## Cs1 Ge2 I6 Rb1 in #123
PBE results
m$_e$*: 0.07 m0

## Ge4S3Se5 in C2, +2% biaxial strain in the (001) plane, other dimensions held
r²SCAN results
remark: doubtful
m$_e$*: 1.05 m0

## TiBr2, sheet, +2.4% uniaxial strain along a shortest lattice vector
r²SCAN results
remark: doubtful: the gap is so narrow that the bands may be inverted
m$_e$*: 1.78 m0

## Al2 Lu1 O6 Y1 in #123, P = 4.5 GPa
LAK results
m$_e$*: 0.48 m0

## Au2 Pb1 S3 in #9, uniaxial strain ε = -0.5% along [010]
PBE+D3 results
m$_e$*: 0.36 m0

## GeSi5 in P3m1, +1% uniaxial strain along [0001]
GFN1-xTB (tight binding) results
m$_e$*: 0.32 m0

## Mg2CdIn2SiO8 in Cm, +1.6% biaxial strain in the (001) plane, other dimensions held
r²SCAN results
m$_e$*: 0.29 m0

## Be3ZnO4 in Amm2, +0.75% uniaxial strain along [010]
r²SCAN results
m$_e$*: 0.47 m0

## monoclinic Ag$_2$CO$_3$, +3.6% [100]/[010] shear strain
PBE results
m$_e$*: 0.74 m0

## clausthalite (PbSe)
PBEsol results
remark: doubtful: the gap is so narrow that the bands may be inverted
m$_e$*: 0.11 m0
lab value: electron mass 0.07 m_e (300 K)

## Ba1 Mg1 N1 Na2 O8 P1 in #143, uniaxial strain ε = +1.2% along [11$\bar{2}$0]
PBE results
m$_e$*: 0.63 m0

## rutile ZnF$_2$ in #136, uniaxial strain ε = +1.5% along [001]
PBE+D3 results
m$_e$*: 0.43 m0

## Ge3SSeTe in Imm2
revPBE results
remark: doubtful: the gap is so narrow that the bands may be inverted
m$_e$*: 0.16 m0

## ordered ZnS$_{0.5}$Se$_{0.5}$ in #156
PBEsol results
m$_e$*: 0.13 m0

## Ba2ZrTiO6 in P4/mmm, -1% biaxial strain in the (110) plane
PBE results
remark: doubtful: the result may have an error that comes from the set-up or the analysis
m$_e$*: 0.65 m0

## O6 Pb2 Ti1 Zr1 in #87, +3% (001) biaxial strain, out-of-plane dimension fixed
LDA results
remark: doubtful: the result may have an error that comes from the set-up or the analysis
m$_e$*: 0.79 m0